Simulation summary

Formula, Symmetry, System, Theory, Remark, Result
silver subfluoride (Ag2F), P-3m1, "(11-20) surface, 5.9 Å film", PBEsol, -, density of states N(E) averaged over approximately EF ± 0.2 eV 0.136 states/eV per atom
CrB-type NiZr, -, -, PW91, -, density of states N(E) averaged over approximately EF ± 0.2 eV 0.695 states/eV per atom; average vF 3.143 10⁵ m/s
SnFeAs, "Pmn2₁, no. 31", "(100) surface plane, slab thickness = 4.5 Å", PBEsol, doubtful, density of states N(E) averaged over approximately EF ± 0.2 eV 1.210 states/eV per atom
Cu₂ThSi₂, "P4/nmm, no. 129", "(100) surface plane, slab thickness = 8.2 Å", PBEsol, -, density of states N(E) averaged over approximately EF ± 0.2 eV 0.490 states/eV per atom
CuTe (copper monotelluride), "Fm3̄m, no. 225", "(110) surface plane, slab thickness = 7.6 Å", PBEsol, -, density of states N(E) averaged over approximately EF ± 0.2 eV 0.625 states/eV per atom
ordered Sn₀.₅Ge₀.₅, "P6̄m2, no. 187", "(0001) surface plane, slab thickness 7.0 Å, H-passivated", LDA, -, density of states N(E) averaged over approximately EF ± 0.2 eV 0.022 states/eV per atom
Al₆Ag, "R3̄, no. 148", -, revPBE, -, density of states N(E) averaged over approximately EF ± 0.2 eV 0.358 states/eV per atom
TiNbB2, Amm2, "(010) surface, 8.2 Å film", LDA, -, density of states N(E) averaged over approximately EF ± 0.2 eV 0.737 states/eV per atom